According to SOGGA, substitutional nickel on the niobium site (Ni_Nb) in A15 niobium-germanium (1 in 24) has an electronic DOS in a window of about ±0.4 eV centered on the Fermi energy of 0.902 states/eV per atom.

According to HSE06, a neutral vacancy on the titanium sublattice (V_Ti) in magnesium titanium carbide MgTi2C [P63/mmc] (32-atom cell) has an electronic DOS in a window of about ±0.4 eV centered on the Fermi energy of 0.526 states/eV per atom.

According to rVV10, a two-dimensional crystal of germanium(II) oxide (GeO) [Imm2] (2 layers) has a cleavage energy Ecl of 0.2 J/m2.

According to r2SCAN+D3(BJ)-ATM, substitutional phosphorus on the selenium site (P_Se) (3-fold site) in Bi2O10Se3 [C2/c] (1 in 6) has a substitutional energy of -3.9 eV.

According to HISS, a sheet of HfSSe [C2/m] (5 layers) has an IP of 6.8 eV.

According to r2SCAN, substitutional nitrogen on the carbon site (N_C) (site 2 of 4) in niobium tungsten carbide Nb2W5C7 [P-6m2] (3.57% N) has a cell parameter a of 2.944 Å, a c-axis length of 19.96 Å, an average distance from the impurity site to the 6 nearest atoms of 2.218 Å and a change in cell volume per atom of -0.154 %.

At the r2SCAN level, a (110)-oriented film of Sc4PdIn3 intermetallic (about 9 Å thick (on the ordered crystal's own axes), with Al for the outermost In) shows an electronic DOS in a window of about ±0.2 eV centered on the Fermi energy of 0.733 states/eV per atom.

At the r2SCAN+D4 level, the cesium potassium iodide CsK2I3 [I4/mmm] shows a V/N of 49 A^3/atom.